Calculated properties

[PBEsol] CoPtCu in P3m1, (0001) in-plane biaxial strain of +1.6%, no out-of-plane cell relaxation: mean nearest-neighbour distance = 2.547 Å, minimum first-shell coordination distance d_min of Pt = 2.618 Å, largest Pt–ligand distance in the first coordination shell = 2.692 Å